Crystal & Symmetry & System & Theory & Result \\
\hline
hexagonal GaLaMg & #189 & (10-10) facet, outermost layer La, subsurface Ga & DFT-r2SCAN & outward relaxation of surface La atoms relative to the slab center -0.12 Å \\
tetragonal NiPRh & #129 & (111) facet, outermost layer P, subsurface Rh & DFT-r2SCAN & outward relaxation of surface P atoms relative to the slab center -0.15 Å \\
monoclinic BHO$_{4}$Zn$_{2}$ & #4 & (10-2) facet, outermost layer ZnO, subsurface Zn & DFT-r2SCAN & outward relaxation of surface Zn atoms relative to the slab center -0.48 Å; outward relaxation of surface O atoms relative to the slab center -0.30 Å \\
cubic Laves phase Pt$_{2}$Sr & - & (100) facet, outermost layer half a layer of Sr, subsurface 2 Pt & DFT-r2SCAN & outward relaxation of surface Sr atoms relative to the slab center -0.06 Å \\
TbAuIn & P-62m & (10-10) surface, ending in half a plane of TbAuIn over In & DFT-r2SCAN & outward relaxation of surface Au atoms relative to the slab center -0.24 Å; outward relaxation of surface In atoms relative to the slab center 0.36 Å; outward relaxation of surface Tb atoms relative to the slab center -0.30 Å \\
tetragonal Ca$_{4}$Ir & #141 & (110) facet, outermost layer 2 Ca, subsurface Ir & DFT-r2SCAN & outward relaxation of surface Ca atoms relative to the slab center 0.20 Å \\
orthorhombic O$_{12}$W$_{3}$Y$_{2}$ & #60 & (010) facet, outermost layer 2 O, subsurface 2 O, W and 2 W & DFT-r2SCAN & outward relaxation of surface O atoms relative to the slab center -0.05 Å \\
orthorhombic GeS$_{5}$Sc$_{7}$ & #63 & (001) facet, outermost layer half a layer of S, subsurface Sc, S and Sc & DFT-r2SCAN & outward relaxation of surface S atoms relative to the slab center 0.07 Å \\
orthorhombic LaSb$_{2}$ & #64 & (110) facet, outermost layer LaSb$_{2}$, subsurface LaSb$_{2}$ & r2SCAN+rVV10 & outward relaxation of surface La atoms relative to the slab center -0.21 Å \\
C21H13CdNO4(1-10) slab & P-1 & top layer O (out of O2H), then 2 H, CH, OH (out of O2H) and H & r2SCAN+rVV10 & outward relaxation of surface O atoms relative to the slab center -0.47 Å \\
α-O$_{8}$V$_{2}$Zn$_{3}$ & - & (010) facet, outermost layer half a layer of ZnO$_{2}$, subsurface VO$_{2}$ & DFT-r2SCAN & outward relaxation of surface Zn atoms relative to the slab center -0.65 Å \\
La2SnO2S3 & Pnma & (011) surface, ending in La over S & DFT-r2SCAN & outward relaxation of surface La atoms relative to the slab center -0.44 Å \\
Ba2AlS4 & P-1 & (010) surface, ending in Ba over Ba and 3 S & r2SCAN+rVV10 & outward relaxation of surface Ba atoms relative to the slab center -0.44 Å \\
monoclinic AgBa$_{2}$MoO$_{6}$ & #12 & (001) facet, outermost layer half a layer of Ag, subsurface O & DFT-r2SCAN & outward relaxation of surface Ag atoms relative to the slab center -0.10 Å \\
monoclinic FeGe & - & (31-2) facet, outermost layer FeGe$_{2}$, subsurface 2 Fe & DFT-r2SCAN & outward relaxation of surface Fe atoms relative to the slab center -0.20 Å \\
monoclinic C$_{12}$H$_{6}$Br$_{2}$Cu$_{2}$FeN$_{8}$ & #15 & (001) facet, outermost layer H, subsurface H & r2SCAN+rVV10 & outward relaxation of surface H atoms relative to the slab center -0.06 Å \\
tetragonal Ga$_{2}$GeSe & #122 & (001) facet, outermost layer half a layer of Ga, subsurface GeSe & DFT-r2SCAN & outward relaxation of surface Ga atoms relative to the slab center -1.19 Å \\
hexagonal LaNiSb & #194 & (10-10) facet, outermost layer NiSb, subsurface 2 La & DFT-r2SCAN & outward relaxation of surface Ni atoms relative to the slab center -0.44 Å; outward relaxation of surface Sb atoms relative to the slab center 0.00 Å \\
orthorhombic IrTm$_{3}$ & #62 & (100) facet, outermost layer 2 Tm, subsurface Ir & DFT-r2SCAN & outward relaxation of surface Tm atoms relative to the slab center -0.32 Å \\
orthorhombic Br$_{2}$Li$_{5}$N & #71 & (011) facet, outermost layer LiBr, subsurface Li & DFT-r2SCAN & outward relaxation of surface Br atoms relative to the slab center -0.03 Å; outward relaxation of surface Li atoms relative to the slab center -0.14 Å \\
GaAl7O12 & R-3 & (01-12) surface, ending in half a plane of O over 4 O and GaAl3 & DFT-r2SCAN & outward relaxation of surface O atoms relative to the slab center -0.01 Å \\
Ca2InNbO6 & P21/c & (10-1) surface, ending in O over O, O and Ca & DFT-r2SCAN & outward relaxation of surface O atoms relative to the slab center -0.24 Å \\
monoclinic N$_{3}$Sr$_{2}$V & #15 & (010) facet, outermost layer 2 Sr, subsurface 2 N & DFT-r2SCAN & outward relaxation of surface Sr atoms relative to the slab center -0.17 Å \\
orthorhombic AsSSc & #62 & (001) facet, outermost layer Sc, subsurface S & DFT-r2SCAN & outward relaxation of surface Sc atoms relative to the slab center -1.22 Å \\
Mn3Ta2S8 & Pbam & (110) surface, ending in Mn over S, S and Ta & DFT-r2SCAN & outward relaxation of surface Mn atoms relative to the slab center -0.07 Å \\
CaBiVO5 & Pbca & (011) surface, ending in O over O, CaV, O, O and BiO2 & DFT-r2SCAN & outward relaxation of surface O atoms relative to the slab center -0.76 Å \\
C12H12F4O8Zn & P-1 & (110) surface, ending in H over H3O3 & r2SCAN+rVV10 & outward relaxation of surface H atoms relative to the slab center -0.03 Å \\
Ta2As & Pnnm & (010) surface, ending in Ta over TaAs & DFT-r2SCAN & outward relaxation of surface Ta atoms relative to the slab center -0.35 Å \\
tetragonal BiSnZr & #129 & (101) facet, outermost layer Bi, subsurface Sn & r2SCAN+rVV10 & outward relaxation of surface Bi atoms relative to the slab center -0.22 Å \\
Pb2MgWO6 & Fm-3m & (110) surface, ending in 2 O over Pb2MgWO2 & DFT-r2SCAN & outward relaxation of surface O atoms relative to the slab center 0.01 Å \\
monoclinic IrLiO$_{6}$Sr$_{3}$ & #15 & (010) facet, outermost layer 2 Sr, subsurface 2 O & DFT-r2SCAN & outward relaxation of surface Sr atoms relative to the slab center -0.21 Å \\
triclinic O$_{12}$S$_{3}$V & #2 & (010) facet, outermost layer O, subsurface 4 O & r2SCAN+rVV10 & outward relaxation of surface O atoms relative to the slab center -0.17 Å \\